A surface Ta atom (bonded to H and 10 Ta, and to C of the adsorbate; level with the adsorbate-free surface's top heavy atom; one of 3 alike) beside reacted GaMe3 (split into CH3Ga (on Ta) and 2 × CH3 (on Ta)) on bare Ta(110) surface (surface coverage 0.81 nm⁻²) was studied in r2SCAN+rVV10 (remark: other products may be lower), where its bond distance R(Ta–H) equals 2.30 Å, its shortest Ta–Ta bond equals 2.78 Å, its longest Ta–Ta bond length equals 3.28 Å and its Ta(surface)-C(adsorbate) bond distance equals 2.42 Å.

Within r2SCAN with HSE06 band edges, bismuth-site iridium in Aurivillius-phase strontium bismuth tantalate [Cmc2₁] (remark: the carriers may be the host's own; a charge may not be stable; a further charge may be stable) is found to have a highest stable charge state of 6 e.